Calculated properties

crystal; symmetry; system; method; result; measured
tetragonal MoMn2FeSn8; P422; -; r²SCAN; "density ρ 8.08 g/cm3; energy relative to competing phases 74 meV per atom; crystal binding energy relative to isolated atoms 3.51 eV per atom; electronic density of states at the Fermi level N(E_F) 0.44 per eV per atom"; -
Cd2V2O7; I41md; -; r2SCAN+U; "density ρ 5.80 g/cm3; energy relative to competing phases 60 meV per atom"; -
cubic YbPdAuIn; F-43m; -; PBEsol; "density ρ 12.67 g/cm3; energy relative to competing phases 38 meV per atom; electronic density of states at the Fermi level N(E_F) 0.99 per eV per atom"; -
CdBeTe2; I-42d; -; r²SCAN; "density ρ 5.55 g/cm3; energy relative to competing phases 23 meV per atom; crystal binding energy relative to isolated atoms 2.85 eV per atom"; -
orthorhombic PaS2Br; Cmcm; -; r2SCAN+rVV10; "density ρ 6.45 g/cm3; crystal binding energy relative to isolated atoms 5.32 eV per atom"; -
triclinic PdHf7O16; P1; -; r²SCAN; "density ρ 9.71 g/cm3; energy relative to competing phases 38 meV per atom; crystal binding energy relative to isolated atoms 7.27 eV per atom"; -
FeRuPtGe; Pmn21; -; r²SCAN; "density ρ 12.67 g/cm3; energy relative to competing phases 181 meV per atom; crystal binding energy relative to isolated atoms 5.28 eV per atom; electronic density of states at the Fermi level N(E_F) 0.48 per eV per atom"; -
monoclinic Pb2Ta2O7; C2; -; r2SCAN+rVV10; "density ρ 9.88 g/cm3; crystal binding energy relative to isolated atoms 6.42 eV per atom"; -
orthorhombic Sc2CuSi; Amm2; -; r2SCAN+rVV10; "density ρ 4.16 g/cm3; energy relative to competing phases 43 meV per atom; crystal binding energy relative to isolated atoms 4.92 eV per atom; electronic density of states at the Fermi level N(E_F) 0.50 per eV per atom"; -
rhombohedral CuGeSbTe; R-3m; -; r2SCAN+rVV10; "density ρ 6.05 g/cm3; energy relative to competing phases 119 meV per atom; crystal binding energy relative to isolated atoms 3.31 eV per atom; electronic density of states at the Fermi level N(E_F) 0.24 per eV per atom"; -
monoclinic NaLiAl2Te4; Pc; -; r²SCAN; "density ρ 3.79 g/cm3; energy relative to competing phases 15 meV per atom; crystal binding energy relative to isolated atoms 3.20 eV per atom"; -
orthorhombic BaNi5Ga3; Cmmm; -; r²SCAN; "density ρ 7.42 g/cm3; crystal binding energy relative to isolated atoms 4.05 eV per atom; electronic density of states at the Fermi level N(E_F) 0.599 per eV per atom"; -
monoclinic MgTiNb7Ge4C6; Pm; -; r²SCAN; "density ρ 6.55 g/cm3; energy relative to competing phases 69 meV per atom; crystal binding energy relative to isolated atoms 6.46 eV per atom; electronic density of states at the Fermi level N(E_F) 0.37 per eV per atom"; -
tetragonal HgAl; P4/nmm; -; r²SCAN; "density ρ 9.59 g/cm3; energy relative to competing phases 182 meV per atom; crystal binding energy relative to isolated atoms 1.85 eV per atom; electronic density of states at the Fermi level N(E_F) 0.37 per eV per atom"; -
hexagonal CoGe; P6_3/mcm; spin polarisation off; r²SCAN; "density ρ 8.10 g/cm3; crystal binding energy relative to isolated atoms 4.37 eV per atom; electronic density of states at the Fermi level N(E_F) 0.342 per eV per atom"; CoGe (Ni3Sn4 type, C2/m): density = 8.24 g/cm³ (pycnometric)
monoclinic Ir2Al9; P2_1/c; -; r²SCAN; "density ρ 5.87 g/cm3; energy relative to competing phases -9 meV per atom; crystal binding energy relative to isolated atoms 4.78 eV per atom; electronic density of states at the Fermi level N(E_F) 0.20 per eV per atom"; -